Simulation summary

Crystal; Symmetry; System; Theory; Remark; Result
Zr4PtSi; P4/mcc; neutral Pt-on-Zr antisite, 24-atom cell, from the pure elements; r²SCAN; -; E_form -0.34 eV
CoNi3CuAl5; P4mm; Pt substituting for Ni (site 1 of 3), 1 in 12; PBEsol; -; "lattice parameter along the a axis 2.871 Å; lattice constant c 14.55 Å; average distance from the impurity site to the 8 nearest atoms 2.562 Å; volume change per atom 1.202 %"
La3NTe3; C2/m; P substituting for Te (next to 5 La and 1 Te), 5.56% P; PBEsol; doubtful; calculated widest gap in the density of states around E_F 0.427 eV
Te2Se; R3m; two-dimensional crystal, thickness of 2 layers; vdW-DF-C09; -; cleavage energy E_cl 0.48 J/m^2